free-standing (101) slab of tetragonal (P42/nmc) HfO2 with 6 cation layers, indexed to lattice parameters 3.6, 3.6 and 5.2 Å, clean slab, each 45 Å² surface cell containing 1 O vacancy and 2 In on second-cation-layer Hf sites
functional: r2SCAN+rVV10
remark: this method missed its lab check; the doped film is only metastable; the doped film is only metastable with the dopants in the middle
segregation energy from the film's middle (negative if favorable): -0.811 eV per In